Q: What does r2SCAN give for Ca2TiPt4Ge3 (space group P-4m2)?
A: The mean atoms-in-molecules (AIM) basin volume for Ca is 13.2 Å^3, the mean atoms-in-molecules (AIM) basin volume for Ti is 10.9 Å^3, the mean atoms-in-molecules (AIM) basin volume for Pt is 24.4 Å^3 and the mean atoms-in-molecules (AIM) basin volume for Ge is 16.9 Å^3.

Task: estimate the r2SCAN result for Sr₂GaSn intermetallic (space group Amm2).
Answer: unscreened plasma frequency 2.17 eV, √⟨v_F²⟩ 4.29 ×10⁵ m/s, interconnect figure of merit ρλ 46.1 ×10⁻¹⁶ Ω m², ħω_p,min 0.94 eV, plasma frequency along the direction where it is highest 3.33 eV and ρ0λ along the best axis 19.9 ×10⁻¹⁶ Ω m²

Q: What does r²SCAN+rVV10 give for C6H10N3O6PZn (space group P-1)?
A: The electron density-of-states effective mass is 7.3 m0, the conduction band effective density of states Nc at room temperature is 4.9e+20 cm⁻³, the CB1–CB2 separation is 0.00 eV, the hole effective mass mh* is 22 m0, the hole density-of-states effective mass is 14 m0 and the Nv at room temperature is 1.3e+21 cm⁻³.

Task: estimate the r2SCAN result for PtZn2Ga8 (space group C2/m).
Answer: ε2^inter(0.5 eV) 105, ε2^inter(0.75 eV) 73, ε2^inter(1 eV) 57, ε2^inter(1.25 eV) 44, ε2^inter(1.5 eV) 43 and ε2^inter(2 eV) 33

Q: What does r²SCAN+rVV10 give for barium lanthanum telluride (BaLaTe₂) (space group P6₃/mmc)?
A: The C_abs/V of a small sphere in water (400–700 nm) is 5.7 μm²/μm³ and the C_abs/V of a small sphere in water (700–1350 nm) is 20 μm²/μm³.

Task: estimate the r2SCAN result for lanthanum rhodium indium germanide (La₂Rh₄InGe₃) (space group P4̄m2).
Answer: number of 5d electrons per lanthanum atom in filled states 2.0, normalized first moment of the occupied La 5d projected density of states about EF -2.63 eV, number of 4f electrons per lanthanum atom in filled states 0.2, normalized first moment of the occupied La 4f projected density of states about EF -1.84 eV, number of 4d electrons per rhodium atom in filled states 8.4 and normalized first moment of the occupied Rh 4d projected density of states about EF -2.66 eV

Q: What does r²SCAN+rVV10 give for Y₈ZnAs₃Te₄ (space group R3̄m)?
A: The average volume per atom is 26.8 Å^3/atom.

Q: What does HSE06 give for C₇H₁₂O₆ (space group P2₁)?
A: The calculated smallest direct gap is 6.10 eV and the calculated band gap with SOC is 6.03 eV.